Compound & Symmetry & System & Method & Remark & Result \\
\hline
Ti4InN2S & No. 187 & - & PET-OMat-S (machine-learned potential) & - & formation energy per atom -1.4 eV/atom \\
ordered Ba0.5Ca0.5Te & No. 123 & - & DFT (LDA) & - & atomic volume 36 Å^3/atom \\
MgWS4 & No. 13 & - & DFT (r2SCAN) & - & mass density 4.553 g/cc; nearest-neighbor distance averaged over all atoms 2.324 Å; lattice parameter a 5.697 Å; cell parameter along the b axis 7.168 Å; lattice constant c 6.008 Å; conventional-cell β 90.70 degrees \\
Co2PtIr2Al3 & Pmm2 & - & DFT (LDA) & - & density of states within about 0.2 eV of the Fermi energy 0.709 states/eV per atom; degree of spin polarisation around E_F -10.06 %; largest single-site spin moment (m_max) 0.685 μB \\
AuPd4In & Cmmm & - & r²SCAN+rVV10 & - & formation energy per atom -0.3 eV/atom \\
NbSe2Cl2 & - & free-standing 2D crystal, uniaxial strain ε_yy = -2%, y in-plane and ⊥ shortest lattice vector & HSE12 & - & calculated smallest direct gap 2.544 eV \\
Sc2BiSbSe6 & No. 8 & - & DD-PBE0 & doubtful: the k-points may have missed a band edge, or a crossing of bands & calculated E_gap 1.4 eV \\
K3Na6SbAs2O12 & No. 23 & - & SevenNet-0 (machine-learned potential) & - & G_VRH 16.27 GPa; Young's modulus (Voigt–Reuss–Hill average) 42.34 GPa; ν_VRH 0.301; longitudinal sound velocity v_l (polycrystalline) 4.341 km s⁻¹; polycrystalline shear wave velocity 2.315 km s⁻¹; θ_D from elastic constants 303.1 K \\
Ti3Ru2Tl3 & No. 189 & - & optPBE-vdW & - & formation energy per atom -0.1 eV/atom \\
Pb2FeBiO6 & No. 225 & - & MS-B86bl & doubtful & formation energy per atom -0.9 eV/atom \\
AlB2-type chromium diboride & No. 191 & - & DFT (LDA) & - & magnetization M 0.1 μ_B/atom \\
TiPtSe2Te2 & No. 8 & keeping the ZrPtSe2Te2 lattice & r²SCAN+rVV10 & - & nearest-neighbor distance averaged over all atoms 2.563 Å; average of the 8 shortest interatomic distances from the Ti site 2.837 Å \\